First-principles data

* Fe5 Mn1 Ni3 Pd1 [P4mm], aluminum-on-nickel substitution (site 2 of 3), 16.7% Al doping: r2SCAN density of states within about 0.4 eV of the Fermi level 0.612 states/eV per atom, spin polarisation near the Fermi level -51.64 %, net spin moment of the cell 39.43 μB, largest spin moment on one atom 3.553 μB